{"formula": "ordered AlAs0.5Sb0.5", "sg": "P-4m2, tetragonal", "case": "under uniaxial strain of +1% in the [110] direction", "xc": "PBE", "energy relative to the unstrained cell [meV/atom]": 0.545, "uniaxial stress, positive in tension [GPa]": 0.655}
{"formula": "Fe6Co5Ni", "sg": "Cmmm, orthorhombic", "case": "-1% equibiaxial strain in (100)", "xc": "EAM (force field)", "energy relative to the unstrained cell [meV/atom]": 0.806, "mean in-plane stress, positive in tension [GPa]": -1.125}
{"formula": "ordered GaP0.25As0.75", "sg": "Amm2, orthorhombic", "case": "-1.5% equibiaxial strain in (001)", "xc": "PET-OMat-S (machine-learned potential)", "energy relative to the unstrained cell [meV/atom]": 3.553, "mean in-plane stress, positive in tension [GPa]": -1.673}
{"formula": "TbN", "sg": "Fm-3m", "case": "+0.8% uniaxial strain along [111]", "xc": "PET-OMat-S (machine-learned potential)", "energy relative to the unstrained cell [meV/atom]": 0.893, "uniaxial stress, positive in tension [GPa]": 2.337}
{"formula": "Mn3Co2O5", "sg": "R-3m", "case": "-2.25% biaxial strain in the (11-20) plane", "xc": "CHGNet 0.3.0 (machine-learned potential)", "energy relative to the unstrained cell [meV/atom]": 5.045, "mean in-plane stress, positive in tension [GPa]": -3.468}
{"formula": "ordered Na0.8Li0.2Br", "sg": "I4/mmm, tetragonal", "case": "+1% uniaxial deformation along [001], cell otherwise fixed", "xc": "PBE", "energy relative to the unstrained cell [meV/atom]": 0.309, "uniaxial stress, positive in tension [GPa]": 0.368}
{"formula": "PtNiAl3", "sg": "P3m1, trigonal", "case": "under uniaxial strain of +1.6% in the [1-100] direction", "xc": "MACE-MPA-0 (machine-learned potential)", "energy relative to the unstrained cell [meV/atom]": 2.024, "uniaxial stress, positive in tension [GPa]": 2.660}
{"formula": "ordered Sn0.125Ge0.125Si0.75", "sg": "R3m, rhombohedral", "case": "+3.6% equibiaxial strain in (0001)", "xc": "PBE", "energy relative to the unstrained cell [meV/atom]": 29.68, "mean in-plane stress, positive in tension [GPa]": 5.564}
{"formula": "HfW2TiO8", "sg": "Cmmm, orthorhombic", "case": "under uniaxial strain of -0.5% in the [001] direction", "xc": "SevenNet-l3i5 (machine-learned potential)", "remark": "doubtful: it relaxed to a cell whose proportions differ from the given one's by over 8%", "energy relative to the unstrained cell [meV/atom]": 0.213, "uniaxial stress, positive in tension [GPa]": -1.123}
{"formula": "Ga2Al2Sb3As", "sg": "R3m, rhombohedral", "case": "-0.5% equibiaxial strain in (11-20)", "xc": "PBE", "energy relative to the unstrained cell [meV/atom]": 0.528, "mean in-plane stress, positive in tension [GPa]": -0.544}
{"formula": "InGa2AlO6", "sg": "Cm, monoclinic", "case": "applied [001]–[010] shear of +2.25%", "xc": "MACE-MPA-0 (machine-learned potential)", "energy relative to the unstrained cell [meV/atom]": 0.697, "shear stress [GPa]": 0.849}
{"formula": "Fe8Co5Pd3", "sg": "Cmm2, orthorhombic", "case": "+1.5% equibiaxial strain in (001)", "xc": "PET-OMat-S (machine-learned potential)", "energy relative to the unstrained cell [meV/atom]": 4.405, "mean in-plane stress, positive in tension [GPa]": 3.692}